Calculated properties

Cs2NiAsI [Ima2] was studied in DFT (LDA), where its density equals 5.017 g/cm³, its mean distance to the nearest neighbour equals 2.808 Å, its lattice constant a equals 6.381 Å, its lattice constant b equals 14.38 Å, its lattice constant c equals 7.595 Å and its mean distance from the Ni site to its 2 nearest neighbours equals 2.249 Å.

ZrMo2TiSi4 [Pmm2] was studied in DFT (LDA), where its density of states within about 0.2 eV of the Fermi level equals 0.514 states/eV per atom.

Within DFT-PBE, tetragonal HfO₂ (+1.5% isotropic strain within the (001) plane) (remark: without LO-TO splitting) is found to have a highest zone-center phonon of 628 cm⁻¹. When unstrained HfO2 (monoclinic, P21/c) is measured, the highest zone-centre phonon is 774 cm⁻¹ (highest Raman-active mode, Raman spectroscopy).

Within PET-MAD-S 1.6 (machine-learned potential), hexagonal Y₄AsPSe₃ [P-6m2, #187] is found to have a volume of 27.7 Å³ per atom.

Within rVV10, tetragonal Ni₁₁Ge₂Te₄ [P4mm, #99] (+2% isotropic strain within the (001) plane) is found to have a lattice constant a of 3.834 Å, a lattice constant c of 18.68 Å, a density of 7.871 g/cm³, a mean distance to the nearest neighbour of 2.521 Å, a shortest distance from Te to its first shell of neighbours of 2.529 Å and a longest distance from Te to its first shell of neighbours of 2.712 Å.

tetragonal ZrHfO₄ [P-4m2, #115] (+2.4% [110] uniaxial strain) was studied in DFT-PBE, where its calculated smallest direct gap equals 4.141 eV.

rhombohedral CdZnSi₂O₆ [R3, #146] was studied in DFT-PBE, where its electron effective mass equals 0.31 electron masses.

Within GFN1-xTB (tight binding), monoclinic Ni₃PdSi₄ [Pm, #6] (+2.4% [010] uniaxial strain) (remark: doubtful: it relaxed to a cell whose proportions differ from the given one's by over 8%) is found to have a volume of 14.5 Å³ per atom.

Within rev-vdW-DF2, MnNiP2S6 [C2] (-3.6% biaxial strain in the (001) plane) is found to have a lattice constant a of 5.672 Å, a lattice constant b of 9.834 Å, a lattice constant c of 6.686 Å, a density of 3.410 g/cm³, a mean distance to the nearest neighbour of 2.110 Å and a shortest distance from S to its first shell of neighbours of 2.024 Å.

Within revTPSS, tetragonal AgH₂N [I-4, #82] (pressurized to 2 GPa) is found to have a density of states within about 0.4 eV of the Fermi level of 0.036 states/eV per atom.

Within DFT-PBE, monoclinic GaAl₅P₅Sb [Cm, #8] is found to have a volume of 22.2 Å³ per atom.

Within DFT (LDA), tetragonal Ca₂AlTaO₆ [I4/m, #87] (pressurized to 8 GPa) is found to have a calculated smallest direct gap of 4.174 eV.